Compound & Space group & Functional & Zr–C nearest-neighbor distance [Å] & Hf–C nearest-neighbor distance [Å] & Zr–N nearest-neighbor distance [Å] \\
\hline
HfZr3C3N & R3m & r2SCAN & 2.29 & 2.31 & 2.35 \\